At the optB86b-vdW level, Co2Pt2Ni3 [R3m] shows a D(E) averaged from about 0.4 eV below to about 0.4 eV above E_F of 1.250 states/eV per atom, a spin polarization near the Fermi level of -62.26 % and a maximum local spin moment of 1.804 μB.
According to SOGGA, a Ca dopant on a Sr site (Ca_Sr) in tetragonal CuSrO₂ (substitution level 1/8) has a D(E) averaged from about 0.4 eV below to about 0.4 eV above E_F of 0.210 states/eV per atom.
At the r2SCAN+SOC level, a F dopant on a N site (F_N) (next to 3 Mo and 2 Zr) in MoZrN₂ [P-6m2, hexagonal] (substitution level 1/16) shows a D(E) averaged from about 0.4 eV below to about 0.4 eV above E_F of 0.405 states/eV per atom.
At the r2SCAN-L level, a neutral In-site vacancy (V_In) (site 2 of 2) in In₃Pd₁₂Pt [P4/mmm, tetragonal] (supercell of 32 atoms) shows a D(E) averaged from about 0.4 eV below to about 0.4 eV above E_F of 1.068 states/eV per atom.
At the PET-MAD-S 1.6 (machine-learned potential) level, Cd₂La₂AgKF₁₂ [P-6, hexagonal] shows a compression modulus of 86 GPa.
At the HSE06 level, the (100) facet of CoRhSrAs₂ [I-4m2, tetragonal] (d_slab = 3.9 Å) (remark: doubtful: it includes the strain energy of another functional's geometry) shows a specific surface energy of 0.72 J m-2.
According to HSE06+D3(BJ), Zr₂HfS₂Te₃Se [Cm, monoclinic] (remark: doubtful: it includes the strain energy of another functional's geometry) has a formation energy referenced to the Cm phases of HfZr₂S₂Se₄ and HfZr₂S₂Te₄ of 8.203 meV/atom.
According to rev-vdW-DF2, a Se dopant on a Nb site (Se_Nb) in 2H-NbS₂ (substitution level 1/8) (remark: doubtful: the cells may differ in a second way, such as a distortion that only some of them made, so their differences needn't come from the stated change) has a D(E) averaged from about 0.4 eV below to about 0.4 eV above E_F of 0.558 states/eV per atom.
At the r2SCAN level, a neutral Rh-site vacancy (V_Rh) (site 2 of 4) in Pt₃Rh₈ [C2/m, monoclinic] (Rh-rich environment, 33 atoms per supercell) shows a defect formation enthalpy ΔH_f of 1.24 eV.
According to MACE-MPA-0 (machine-learned potential), ordered Hf₂.₅Zr₀.₅N₂O₃ [Cm, monoclinic] has an enthalpy of formation of -2.85 eV per atom.
At the PBEsol level, the (010) facet of Ga₂Ca₃Ge₄ [C2/m, monoclinic] (d_slab = 6.1 Å) (remark: doubtful: the cells may differ in a second way, such as a distortion that only some of them made, so their differences needn't come from the stated change) shows a D(E) averaged from about 0.2 eV below to about 0.2 eV above E_F of 0.450 states/eV per atom.
According to optB88-vdW, Cu substituting for Hg in CdHgOSe [Pca21] (1 in 8) (remark: doubtful: the run may have ended in a false, metastable or unconverged electronic or spin state) has a total spin moment per cell of 0.000 μB and a maximum local spin moment of 0.000 μB.
According to PBEsol, the (010) surface of CaBi2O4 [Fdd2] (8.9 Å film) has a mean NN distance of 2.162 Å, an extent of the slab's atomic coordinates along the surface normal of 7.173 Å and a separation of the closest pair of atoms of 2.108 Å.
At the mBEEF level, a Cd dopant on a Ga site (Cd_Ga) (site 6 of 8) in ordered GaP₀.₇₅As₀.₂₅ [R3m, rhombohedral] (substitution level 1/24) (remark: doubtful: it includes the strain energy of another functional's geometry) shows a substitution energy E_sub of 1.59 eV.
According to HSE06, the (110) facet of Ru₂MoSi [P4/mmm, tetragonal] (d_slab = 8.1 Å) has a D(E) averaged from about 0.2 eV below to about 0.2 eV above E_F of 0.419 states/eV per atom.
According to HSE06, the (110) facet of AlRuNbMg [F-43m, cubic] (d_slab = 8.8 Å) has a work function Φ of 4.19 eV.
According to LDA, the (100) facet of Cu₂SiS₃ [Imm2, orthorhombic] (d_slab = 10.9 Å) has a valence band maximum below the vacuum level of 5.53 eV.
At the r2SCAN level, a neutral P vacancy (4-fold site) in RbZn4P3 [R-3m] (32-atom cell) shows a mean outward relaxation of the nearest neighbours around the defect of -0.181 Å and a maximum host-atom displacement of 1.496 Å.
According to PBEsol, Pb₅Co₂Gd₂Si [Amm2, orthorhombic] has an enthalpy of formation of -0.12 eV per atom.
According to HSE12s, NiCo₃ [Pmmn, orthorhombic] has a calculated band-gap energy of 0.00 eV.
At the r2SCAN level, a Ga dopant on a Ge site (Ga_Ge) (site 6 of 7) in Ge₇S₂Se₂Te₃ [Cm, monoclinic] (substitution level 1/28) shows a substitution energy E_sub of -0.10 eV.
At the PBEsol level, the (010) facet of Fe₅As [Cmmm, orthorhombic] (d_slab = 5.9 Å) shows a work function Φ of 5.24 eV.
According to HSE06, the (110) facet of ordered MgS₀.₅Te₀.₅ [I-42d, tetragonal] (d_slab = 6.4 Å) has a calculated lowest direct bandgap of 3.372 eV.
According to HSE06, an Al dopant on a Ga site (Al_Ga) in GaTi₃C [R-3m, rhombohedral] (substitution level 1/7) has a D(E) averaged from about 0.4 eV below to about 0.4 eV above E_F of 0.449 states/eV per atom.